DFT results

## In2Cu3ScO6 (C2/m), under uniaxial strain of -1.5% in the [100] direction
MACE-MPA-0 (machine-learned potential) results
V/N: 13.9 Å^3/atom

## NiPd3GeSi3 (Pm)
GGA-PBEsol results
average distance from the Pd site to its 10 nearest neighbors: 2.644 Å

## Ga2TeS (R-3m)
PET-MAD-S 1.6 (machine-learned potential) results
C44: 21.48 GPa
Poisson's ratio (Hill): 0.330
longitudinal sound speed in the polycrystalline material: 3.898 km s⁻¹
vt (polycrystal): 1.963 km s⁻¹
Debye characteristic temperature from elastic data: 235.7 K

## La4N2Te3 (Pnnm)
SevenNet-l3i5 (machine-learned potential) results
lowest optical phonon frequency at Γ (imaginary shown as negative): 31.80 1/cm